Calculated properties

GGA-PBEsol run on NaO3U (space group Pnma), N_{O} center (4-fold site), substituted fraction x = 1/24 finished: energy of substitution = 3.4 eV